SevenNet-l3i5+D3(BJ) (machine-learned potential) gives triclinic Ga10AlInP10As2 (P1) a shear modulus (Hill average) of 25.80 GPa, a Young's modulus (Hill average) of 68.82 GPa, a highest zone-centre vibration of the computed cell of 434.4 cm⁻¹ and an energy of mixing from Ga5AlP5As and Ga5InP5As in the Cm structure of -1.851 meV/atom. SevenNet-l3i5 (machine-learned potential) predicts that monoclinic ordered BiSb0.5As1.5 (Cm) has a shear modulus (Hill average) of 9.73 GPa, a Young's modulus (Hill average) of 25.99 GPa, a highest zone-centre vibration of the computed cell of 199.4 cm⁻¹ and an energy of mixing from SbAs and BiAs in the C2/m structure of 0.186 meV/atom. PBE gives B1 AlN a shear modulus (Hill average) of 220.3 GPa, a Young's modulus (Hill average) of 509.4 GPa, an elastic constant C11 of 419.2 GPa, an elastic constant C12 of 160.9 GPa, an elastic constant C44 of 315.0 GPa and a Poisson's ratio (Hill average) of 0.156. In experiments on AlN (P63mc), the shear modulus is 131 GPa, the Young's modulus is 345 GPa (298 K) and the Poisson's ratio is 0.25 (ceramic, 298 K). EAM (force field) gives orthorhombic Fe4Ni (Fmmm) a shear modulus (Hill average) of 54.33 GPa, a Young's modulus (Hill average) of 148.1 GPa, a Poisson's ratio (Hill average) of 0.363, a longitudinal speed of sound in a polycrystal of 5.563 km/s, a transverse speed of sound in a polycrystal of 2.578 km/s and an elastic Debye temperature of 383.4 K.